Simulation summary

An O atom (bonded to 1 In, 2 Ga and 1 Zn; 3.86 Å from the defect) at interstitial H (charge -1; as H on metal; nearest metals Zn at 1.7 Å, In at 1.9 Å, Ga at 2.9 Å, In at 3.1 Å and Ga at 3.5 Å) in non-crystalline InGaZnO4 formed by cooling at 270 kelvin per picosecond was studied in r²SCAN (remark: such values missed their lab check; a learned potential made the glass; usually not the lowest form at this charge; includes a lasting rearrangement of the glass), where its quadrupole coupling C_Q of ¹⁷O equals 2.91 MHz and its field-gradient asymmetry η equals 0.68.